Calculated properties

CaNiAgSi2 (calcium nickel silver silicide) (space group I-4m2) was studied in DFT (PBEsol), where its frequency of the lowest Γ-point optical mode (negative values denote imaginary frequencies) equals 112.6 cm⁻¹. the Ta-Rh-Al compound TaRhAl (space group Imma) (keeping the TaCuAl lattice) was studied in MACE-MPA-0 (machine-learned potential), where its frequency of the lowest Γ-point optical mode (negative values denote imaginary frequencies) equals -49.60 cm⁻¹. Within r2SCAN meta-GGA, chalcopyrite AgInSe2 (space group I-42d) (+1.5% biaxial strain in the (110) plane, other dimensions held) is found to have a frequency of the lowest Γ-point optical mode (negative values denote imaginary frequencies) of 28.88 cm⁻¹. Within DFT (PBEsol), In5N2PSbAs (space group Cm) is found to have a frequency of the lowest Γ-point optical mode (negative values denote imaginary frequencies) of 37.26 cm⁻¹. CoNiCd2 (space group P4/mmm) was studied in SevenNet-0 (machine-learned potential) (remark: doubtful: it relaxed to a cell whose proportions differ from the given one's by over 8%), where its frequency of the lowest Γ-point optical mode (negative values denote imaginary frequencies) equals -53.00 cm⁻¹. AlGaBAs3 (space group P3m1) (pressure: 10 GPa) was studied in DFT (PBEsol), where its frequency of the lowest Γ-point optical mode (negative values denote imaginary frequencies) equals 44.90 cm⁻¹. the Ru-Ni-Cu-Ga compound RuNiCuGa (space group F-43m) was studied in rVV10, where its frequency of the lowest Γ-point optical mode (negative values denote imaginary frequencies) equals 170.3 cm⁻¹. the Ti-Nb-Pt-Al compound TiNbPtAl3 (space group Amm2) was studied in DFT (PBEsol), where its frequency of the lowest Γ-point optical mode (negative values denote imaginary frequencies) equals 121.4 cm⁻¹. CdI2-type SiS2 (space group P-3m1) ([11-20] axis strained uniaxially by -0.5%) was studied in HSE06+D3, where its frequency of the lowest Γ-point optical mode (negative values denote imaginary frequencies) equals 241.8 cm⁻¹. Within r2SCAN meta-GGA, Li4K2PSb (space group Pmm2) is found to have a frequency of the lowest Γ-point optical mode (negative values denote imaginary frequencies) of 62.25 cm⁻¹. Within r2SCAN meta-GGA, MgSc2SnO6 (magnesium scandium tin oxide) (space group R3) (pressure: 12 GPa) is found to have a frequency of the lowest Γ-point optical mode (negative values denote imaginary frequencies) of 207.3 cm⁻¹, an orientationally averaged electronic relative permittivity εr,∞ of 3.962, a polarization-averaged long-wavelength refractive index of 1.991 and a ne − no of -0.063. Within r2SCAN meta-GGA, tetragonal TiSrO3 (space group I4/mcm) ([100] axis strained uniaxially by +2%) is found to have a frequency of the lowest Γ-point optical mode (negative values denote imaginary frequencies) of -151.2 cm⁻¹, an orientationally averaged electronic relative permittivity εr,∞ of 5.662 and a polarization-averaged long-wavelength refractive index of 2.380. In the lab, unstrained TiSrO3 (Pm-3m) shows a refractive index of 2.41 (visible light). In the lab, unstrained TiSrO3 (perovskite, Pm-3m) shows an electronic permittivity of 5.2. Within PET-OMat-S (machine-learned potential), InB3N3P (space group R3m) is found to have a frequency of the lowest Γ-point optical mode (negative values denote imaginary frequencies) of 90.48 cm⁻¹. Within MACE-MPA-0 (machine-learned potential), BaCaMg2 (space group P4/mmm) is found to have a frequency of the lowest Γ-point optical mode (negative values denote imaginary frequencies) of 40.47 cm⁻¹. FeB (space group Cmcm) (+2.4% biaxial strain in the (001) plane, other dimensions held) was studied in MACE-MPA-0 (machine-learned potential), where its frequency of the lowest Γ-point optical mode (negative values denote imaginary frequencies) equals 184.7 cm⁻¹. VRu2Si (space group Fm-3m) was studied in HSE06 hybrid DFT (remark: not the ground state), where its frequency of the lowest Γ-point optical mode (negative values denote imaginary frequencies) equals 242.0 cm⁻¹.